Calculated properties

Q: What does HSE06 ΔSCF on r²SCAN+rVV10 geometries give for a surface Si atom (bonded to 3 Si, and to Cl of the adsorbate; 1.3 Å below the adsorbate-free surface's top heavy atom) beside reacted AlMe2Cl (split into CH3AlCl (on Si) and CH3 (on Si)) on bare Si(111), with adatoms and rest atoms (2×2) (adsorbed at an areal density of 0.65/nm²) (remark: its lab check passed, but had no case like this; the real surface's full reconstruction is left out; other products may be lower)?
A: The Si 2p3/2 binding energy (referenced to the vacuum level of the adsorbate-free surface, calibrated to one measured line) is 105.21 eV and the Si 2p3/2 relative binding energy (substrate line set to zero) is 1.11 eV.

Task: estimate the LAK + Landauer transport result for the Σ3 (111) symmetric tilt grain boundary about the [11̄0] axis in CsCl-type NiAl, with Sn substituting for Al (3.52 solutes per nm² of boundary) (remark: the same calculation in r2SCAN missed its lab check on pure metals' clean boundaries; may not be converged).
Answer: change in specific resistance relative to the clean grain boundary -0.002 fΩ m², resistance-area product 0.716 fΩ m², mean electron reflection probability 43.6 % and area-normalized Landauer conductance 0.6086 ×10¹⁵ S/m²

Q: What does r²SCAN+rVV10 give for Mg_3 on clean rutile TiO₂(110) (lowest-energy flat-lying configuration) (remark: depends on the slab's thickness)?
A: The smallest Mg-Mg separation within the cluster is 2.93 Å, the shortest bond length to surface O is 1.97 Å, the net Bader charge of the cluster is 3.85 e, the net spin magnetization of the cluster by Hirshfeld partitioning is 0.0 μB and the adhesion energy from a single-point free-cluster reference at the supported geometry (positive if bound) is 7.12 eV.

Task: estimate the HSE06 result for the Si dangling bond backed by Si_2O, with added OH, in the interface region of Al₂O₃ on a Si(001) substrate (0.6 Å deep in Si, interface 1, top Al₂O₃/Si(001) interface) (remark: one site in one model; the site was built around H, so may be tight; a lower structure may be missing; not checked against measurements).
Answer: free-radical OH binding energy (positive for binding), total charge 0 unchanged 4.92 eV, OH binding energy (positive = bound), free-radical reference, Fermi level at the top of the Si valence band 4.34 eV, Eb relative to an isolated OH radical (positive if bound), EF at midgap of Si 4.90 eV and binding energy relative to an isolated OH radical (positive if bound), EF at the Si conduction-band minimum 4.74 eV

Task: estimate the RPBE result for boundary diffusion of the substitutional-Ti/Rh-site-vacancy pair along the Σ3 (112) symmetric tilt boundary with [11̄0] tilt axis in CsCl-type RhAl (remark: not checked against measurements; a path might leave an antisite behind).
Answer: Em along [11̄0] 2.75 eV

Q: What does r²SCAN + spin-orbit coupling give for C14 Os₂Y (remark: not checked against measurements; the lattice has imaginary phonons at 295 K in one or more functionals)?
A: The Fermi surface area (both spin channels included) is 23.6 Å⁻², the ⟨vF⟩ is 2.88 ×10⁵ m/s and the electronic density of states at the Fermi energy, N(EF) is 1.04 states/(eV atom).

Q: What does ωB97M-V//ωB97X-D3(BJ) give for the gas-phase dissociative electron attachment e⁻ + TeCl(NEt2) → TeCl + NEt2⁻ (remark: not checked against measurements)?
A: The thermochemical reaction threshold ΔE(0 K) is 1.24 eV.

Q: What does r²SCAN ΔSCF give for an O atom (of a hydroxyl; neighbours Zn at 2.01 Å (which has 4 O), Zn at 2.06 Å (4 O), In at 2.17 Å (5 O); H at 0.999 Å; 1.0 Å from the defect) at an O vacancy holding two H (charge +2; as one H on metal and a hydroxyl; the missing O was bonded to 4 Zn; nearest metals Zn at 1.9 Å, Zn at 2.0 Å, Zn at 2.2 Å, Zn at 2.4 Å and Zn at 2.7 Å) in amorphous In-Zn oxide (In:Zn = 1:5) (remark: a learned potential made the glass; without the cell's charged background, about 0.2 eV higher per unit of positive charge)?
A: The O 1s core-level shift (CLS) from the mean O binding energy in the pristine film is 1.50 eV.

Task: estimate the HSE06 result for a V_O–Cl complex near the SiO₂/polar GaN interface (0.7 Å into amorphous SiO₂ from interface 1 (Ga face, (0001), of GaN)) (remark: one site in one model; includes a wider rearrangement of the stack; not checked against measurements).
Answer: binding energy of Cl relative to a free Cl atom (positive if bound), charge state -1 before and after binding 3.79 eV and binding energy with respect to free atomic chlorine for a Fermi level at the GaN conduction-band edge (positive means favourable) 3.64 eV

Task: estimate the r2SCAN result for an O atom (bonded to 3 In at 2.04 to 2.12 Å) in amorphous-phase In₂O₃ (defect-free, melt-quenched sample 7) (remark: such values missed their lab check; a learned potential made the glass).
Answer: electric quadrupole coupling constant C_Q of the O-17 nucleus 5.55 MHz and quadrupolar asymmetry parameter ηQ 0.10

Q: What does r²SCAN on HSE06 geometries give for Fe on Ga's site next to Ge on Ga's site in wurtzite GaN (space group P63mc) (charge +1, spin 5/2, about Cs symmetry, nucleus: Ga with 4 N at 1.95 Å, 3.19 Å from the atom with the most spin) (remark: the isotropic part lacks core polarization; in a test radical the isotropic part was over 25% off the all-electron value)?
A: The ⁶⁹Ga isotropic hyperfine coupling is 6.31 MHz and the ⁶⁹Ga anisotropic hyperfine parameter b (A∥ = a + 2b) is 1.25 MHz.

Task: estimate the RPBE//rev-vdW-DF2 result for the elementary step TaI₅(ads) + H(ads) → TaI₄(ads) + HI(ads) on Si-terminated TaSi₂(101̄2) at a precoverage of 13.8 H nm⁻² (A = 1.53 nm²) (remark: the surface itself rearranges; the layer rearranges into a higher form than its reference, and a lower one may exist; the clean surface was searched harder than the layer; only an estimate, as no saddle converged; it binds differently on the clean surface; the clean surface's value is doubtful).
Answer: ETS(covered) − ETS(clean), both relative to the gas phase 1.15 eV

Task: estimate the harmonic transition-state theory on rev-vdW-DF2 result for the reaction RuCp2* → Ru(cyclo[CCHCHCHCH])(Cp)* + H* on Ru(10-15) precovered with 11.8 H per nm² (1.69 nm² cell) (remark: this method missed its lab check on clean surfaces' barriers; may be too fast, as any rise to the separated fragments isn't counted).
Answer: common logarithm of the reaction probability per surface collision from the gas phase at 300 °C, layer blocking not included 0.0

Q: What does harmonic transition-state theory on optB88-vdW//rev-vdW-DF2 give for the reaction MoCp(CO)2(NO)* → MoCp(CO)2* + NO* on Mo(110) precovered with 11.4 O per nm² (A = 1.75 nm²) (remark: the same calculation in rev-vdW-DF2 missed its lab check on clean surfaces' barriers; the layer has a lower arrangement that the search missed; the layer rearranges into a higher form than its reference, and a lower one may exist; may be too fast, as any rise to the separated fragments isn't counted)?
A: The common logarithm of the reaction probability per surface collision from the gas phase at 300 °C, layer blocking not included is 0.0.

Q: What does PBEsol on HSE06 geometries give for a complex of a sulfur substitutional on oxygen and an aluminum substitutional on hafnium in monoclinic HfO₂ (space group P2₁/c) (charge 0, spin 1/2, on the O site with 3 Hf at a mean 2.08 Å, about C1 symmetry, nucleus: Hf with 7 O at 2.04 to 2.27 Å, 3.53 Å from the atom with the most spin) (remark: this charge is never the stable one)?
A: The ∫(ρ↑ − ρ↓) dV over the atom's Voronoi cell is 0.000 electrons.

Task: estimate the LAK on r²SCAN geometries result for a Zn atom (bonded to 4 O; 3.90 Å from the defect) at an O vacancy with one H 3.1 Å away (charge -1; as H on metal; the missing O was bonded to 1 In, 1 Ga and 2 Zn; the metals nearest to the vacant site are In at 1.7 Å, In at 2.1 Å, Zn at 2.2 Å, Ga at 2.7 Å and Zn at 3.2 Å) in amorphous In-Ga-Zn-O (In:Ga:Zn = 1:1:2) (remark: such values missed their lab check; a learned potential made the glass; metals trap two of the electrons, and in HSE06 such forms are almost never as stable as charge +1; includes a lasting rearrangement of the glass).
Answer: zinc-67 quadrupolar coupling C_Q 15.1 MHz

Q: What does r2SCAN give for sulfur replacing phosphorus at the gallium core of the Lomer edge dislocation in GaP (space group F4̄3m) (Burgers vector 1/2⟨110⟩, line along ⟨110⟩, glide plane (001), core structure: 5/7 ring, one defect per 15.4 Å of line) (remark: the crystal between the cell's cores is strongly sheared)?
A: The nearest-neighbour distance of S in the bulk, charge state +1 is 2.45 Å and the Lowdin charge of S, bulk defect in charge state +1 is -0.10 e.

Q: What does HSE06 give for a complex of an oxygen vacancy defect and a fluorine substitutional on oxygen in theta-Al₂O₃ (charge 0, spin 1/2, on the O site with 3 Al at a mean 1.83 Å and the O site with 3 Al at a mean 1.79 Å, about C1 symmetry, nucleus: F with 3 Al at 1.92 to 2.14 Å, part of the defect, 2.14 Å from the atom with the most spin)?
A: The ∫(ρ↑ − ρ↓) dV over the atom's Voronoi cell is 0.035 electrons, the s contribution to the site's PAW-sphere spin magnetisation is 0.003 electrons and the PAW-sphere p spin population of the atom is 0.008 electrons.

Task: estimate the ωB97M-V/SMD//B3LYP-D4 with no outer waters and a literature proton hydration energy result for the electrode reaction [WO₂F₂(H₂O)₂] + e⁻ = [WOF₂(OH)₂]⁻ + H₂O in aqueous solution (remark: this method missed its lab check; the method's mean absolute error on like measurements is 0.49 V).
Answer: standard reduction potential vs. SHE -0.32 V

Task: estimate the harmonic transition-state theory on rev-vdW-DF2 result for the reaction Ta((CH3)3CN)(N(CH3)2)3(NH3)* → Ta((CH3)3CN)(N(CH3)2)2(NH3)* + N(CH3)2* on N-terminated ε-TaN(10-11) (remark: this method missed its lab check on barriers; a pose with a barely broken bond is lower).
Answer: log10 of the forward rate constant in s⁻¹ at 200 °C 12.6, log10 of the forward rate constant in s⁻¹ at 300 °C 12.6 and log10 of the forward rate constant in s⁻¹ at 400 °C 12.6

Task: estimate the r²SCAN-D4/SMD//B3LYP-D4 result for the aqueous cleavage of the Si-O bond of Si(CH=CH2)(CH3)2-OSiH3 (a cluster model of a silylated oxide or low-k film) by HF2⁻ (3 additional explicit H₂O, etchant at 1 mol L⁻¹, associative reaction path) (remark: this method missed its lab check).
Answer: free energy of the pre-reaction complex with respect to the isolated reactants at 25 °C 26.0 kJ mol⁻¹, first transition-state Gibbs energy referenced to infinitely separated reactants (silicon–fluorine bond formation and 2 hydrogen transfers, 25 °C) 74.4 kJ mol⁻¹, Gibbs free energy change for forming the intermediate adduct from the separated reactants at 25 °C 68.0 kJ mol⁻¹, G(TS2) − G(separated reactants) for Si–O bond breaking with H transfer at 25 °C 69.2 kJ mol⁻¹ and Gibbs energy ΔG of the post-reactive complex relative to the reactants at infinite separation (25 °C) 22.7 kJ mol⁻¹

Q: What does HISS give for O interstitial close to the Si(001)/Si₂N₂O interface (0.6 Å into Si from interface 2, 2 Si bonds at q = 0, 2 Si bonds at q = -2) (remark: one site in one model; shallow levels aren't counted; the defect moves or rebonds away from this site)?
A: The thermodynamically stable charge state across the entire band gap of Si is 0.00 e.

Q: What does r2SCAN give for bulk GaP (F-43m) in which 3.12% of the phosphorus sites are occupied by selenium (impurity density 7.7×10²⁰ cm⁻³) (regularly spaced neutral dopants, constrained to the pristine r2SCAN cell, no SO coupling) (remark: not checked against measurements)?
A: The Fermi energy measured from the bottom of the conduction band for rigid filling of the undoped host bands with as many electrons is 0.215 eV and the density of states at EF with the host bands unperturbed and EF shifted to give the same electron concentration is 6.6e+21 per eV per cm³.

Task: estimate the r²SCAN on HSE06 geometries result for a complex of a hydrogen interstitial defect and a lanthanum substitutional on zirconium in ordered Hf₀.₅Zr₀.₅O₂ (space group Pc) (polar orthorhombic phase, Hf and Zr in alternate (001) planes, charge +1, spin 1/2, about C1 symmetry, nucleus: Zr with 7 O at 2.02 to 2.27 Å, 2.12 Å from the atom with the most spin) (remark: a lower, rearranged state exists; the isotropic part lacks core polarization; in a test radical the isotropic part was over 25% off the all-electron value).
Answer: b(⁹¹Zr) (axial hf coupling, A∥ = a + 2b) -0.82 MHz